r²SCAN+rVV10 run on ullmannite-type BiIrTe finished: cell volume per atom = 23.3 A^3/atom
r²SCAN+rVV10 run on In2ClF (space group P21/m) finished: total magnetic moment per atom = 0.00 μ_B/atom
HSE06 run on TlScS2 (space group P63/mmc) finished: cell volume per atom = 23.3 A^3/atom
r²SCAN+rVV10 run on K2CrSe2 (space group Ibam) finished: calculated direct gap E_g^dir = 0.71 eV
PBEsol run on Ag2RuO2(AsO4) (space group P-1) finished: cell volume per atom = 13.0 A^3/atom
r²SCAN+U run on MnFeCrTcO6 (space group R3) finished: total magnetic moment per atom = 0.00 μ_B/atom
r²SCAN run on Ni3ZnAl2 (space group P-3m1) finished: cell volume per atom = 11.7 A^3/atom
r²SCAN+U run on orthorhombic perovskite YbCrO3 finished: calculated direct gap E_g^dir = 0.19 eV
r²SCAN+U run on V4OF6 (space group P4/mmm) finished: D_calc = 4.05 g/cm³
DD-r²SCANH with spin-orbit coupling run on Ag7ZrF15 (space group Cm) finished: smallest vertical gap relative to the band gap E_g, both from DD-r2SCANH = 0.03 eV
r²SCAN+rVV10 run on Co3Ti3SbTe3 (space group R3m), orbitals: Co Sb Te Ti finished: calculated offset of the lowest direct gap above the band gap E_g in a free-standing single layer = 0.34 eV, monolayer ionization potential = 4.64 eV, work function difference ΔΦ between the two faces of a free-standing layer = 0.58 eV, calculated ΔE_g (free-standing 1L − bulk) = -0.03 eV, areal magnetization of an isolated monolayer = 0 μB per nm²
PBE run on BeP2 (space group I41/amd) finished: cell volume per atom = 15.8 A^3/atom